DFT results

the transition state in the aqueous cleavage of the In-N bond of In(OH)2(H2O)-NH2 (a cluster model of InN) by water, 3 further explicit waters, in pure water, hydrolysis; at this point: In-N breaks; ωB97M-V/SMD//B3LYP-D4; bond order (Wiberg) of the In–N linkage to the departing fragment: 0.10; central In atomic charge (IAO): 1.61 e; partial charge on the leaving nitrogen from intrinsic atomic orbital analysis: -0.84 e
third transition state in the aqueous cleavage of the In-N bond of [In(OH)3-NH2]⁻ (a cluster model of InN in an alkali) by HF2⁻, 3 further explicit waters, etchant at 1 mol/L, a path on which the metal first binds the new group; at this point: In-N breaks; ωB97M-V/SMD//B3LYP-D4 (remark: continuum solvation is poor at so high a charge); bond order (Wiberg) of the In–N linkage to the departing fragment: 0.13; central In atomic charge (IAO): 1.53 e; partial charge on the leaving nitrogen from intrinsic atomic orbital analysis: -0.84 e